Calculated properties

Calculations on CrPbO4 [No. 88] with HSE06 yield a calculated bandgap of 2.69 eV. In the lab, CrPbO4 (P21/c) shows a band gap of 2.3 eV. Calculations on Rh15FeO24 [No. 7] with r²SCAN+U yield a calculated bandgap of 1.02 eV. Calculations on Sn2LiKTe3 [No. 186] with r²SCANh yield a calculated bandgap of 1.65 eV. Calculations on CuAgBaSiTe4 [No. 9] with HSE06 yield a calculated bandgap of 1.68 eV. Calculations on TaCu3Te3S [No. 160] with HSE06 yield a calculated bandgap of 1.67 eV. With HSE06, we obtain for Tl4WO5 [I4] a calculated bandgap of 2.53 eV. Calculations on ScAgTe2 [No. 160] with HSE06 yield a calculated bandgap of 1.02 eV. Calculations on ScI3 [R-3c] with G0W0 with spin-orbit coupling yield a calculated bandgap of 2.93 eV. With HSE06, we obtain for MnGa4As4Se [R3m] a calculated bandgap of 1.15 eV. With r²SCAN, we obtain for Sn3RhCo3Ge3Te6 [No. 148] a calculated bandgap of 0.52 eV. Calculations on Os3Ru2Re9W [No. 189] with HSE06 yield a calculated bandgap of 0.00 eV. Calculations on SnGa4O8 [No. 12] with DD-r²SCANH with spin-orbit coupling yield a calculated bandgap of 5.45 eV. With HSE06, we obtain for USr2BaO6 [No. 7] a calculated bandgap of 4.24 eV. With HSE06, we obtain for SiO2 [C2] a calculated bandgap of 7.55 eV. Measurements on SiO2 (phase not stated) find a band gap of 9.0 eV (300 K). Calculations on BiCa2O [No. 140] with rev-vdW-DF2 yield a calculated bandgap of 0.00 eV. With HSE06, we obtain for Mn3ScO6 [P1] a calculated bandgap of 1.86 eV. Calculations on Sn2Cs4Br3Cl9 [No. 8] with G0W0 with spin-orbit coupling yield a calculated bandgap of 4.77 eV. With HSE06, we obtain for Ba3SnO [P63/mmc] a calculated bandgap of 0.15 eV. Calculations on GeSiO4 [No. 65] with HSE06 yield a calculated bandgap of 5.29 eV. Calculations on Be3SiAs2Te2 [P-4m2] with HSE06 yield a calculated bandgap of 1.46 eV. Calculations on SnIn2ZnAs4 [No. 82] with HSE06 yield a calculated bandgap of 0.37 eV. With HSE06, we obtain for Ga3InSb4 [No. 215] a calculated bandgap of 0.53 eV. In the lab, Ga0.75In0.25Sb (alloy, F-43m) shows a band gap of 0.5 eV (polycrystal, 300 K, electrical and optical). Calculations on Cd2Cs4GeSiTe8 [No. 29] with HSE06 yield a calculated bandgap of 1.91 eV. Calculations on HfTiO4 [I-4m2] with HSE06 yield a calculated bandgap of 3.77 eV. Experimentally, HfTiO4 (orthorhombic, Pbcn) has an optical gap of 3.42 eV (film, annealed, indirect allowed transition, XPS Hf:Ti 0.38:0.62, optical absorption).